Q: What does r2SCAN+rVV10 give for single Cs atom on free-standing monolayer 1H-WS$_2$ with one S of the top layer substituted by O (transition-state structure for through-plane migration across the sheet)?
A: The shortest Cs-S distance is 2.73 Å and the deformation energy of the sheet is 10.24 eV.